calcium aluminum germanide (Ca₃Al₂Ge₃) (Cmcm) by r2SCAN => DOS at EF 0.053 per eV per atom
indium plutonium fluoride (InPuF₆) (Fm-3m) by r2SCAN+U => site-projected magnetic moment of Pu 4.39 μ_B
Au₇Al₃ intermetallic (P6₃mc) by r2SCAN => mean imaginary part of the interband dielectric function from 800 to 2500 nm 51
CaPd₆Sn₆ intermetallic (Immm) by r2SCAN => average net Bader charge per Ca atom 1.36 e, average net Bader charge per Pd atom -0.52 e, average net Bader charge per Sn atom 0.30 e
dysprosium copper germanide (Dy₂CuGe₆) (Amm2) by r2SCAN => V/N 19.3 Å^3/atom
Mg₄Pd₂In₃ intermetallic (C2/m) by r2SCAN => Pd 4d contribution to N(EF) in states per eV per Pd atom 0.12, In 5s contribution to N(EF) in states per eV per In atom 0.054, In 5p contribution to N(EF) in states per eV per In atom 0.42
Al₂Cu₂IrNiTi₂ (P-4m2) by r2SCAN => average Bader volume of Ti 9.5 Å³, average Bader volume of Ni 18.4 Å³, average Bader volume of Ir 25.8 Å³, average Bader volume of Cu 14.9 Å³, average Bader volume of Al 7.2 Å³
LiAgAt2 (P3m1) by r2SCAN+rVV10 => computed lowest direct bandgap 1.71 eV, computed band gap including spin-orbit coupling 1.01 eV, computed direct band gap with SOC 1.01 eV
bismuth copper sulfide (Bi₅Cu₄S₁₀) (C2/m) by r2SCAN => ρλ figure of merit along the worst transport axis 293 ×10⁻¹⁶ Ω m²
NiCuGa intermetallic (Cm) by r2SCAN => average net Bader charge per Ni atom -0.25 e, average net Bader charge per Cu atom -0.06 e, average net Bader charge per Ga atom 0.31 e
scandium zirconium tantalum nitride (Sc₃Zr₃TaN₈) (R-3m) by r2SCAN => DOS at EF 0.15 per eV per atom
Ag₄Ga₂Al intermetallic (P-1) by r2SCAN => average Bader volume of Ag 18.1 Å³, average Bader volume of Ga 16.3 Å³, average Bader volume of Al 12.3 Å³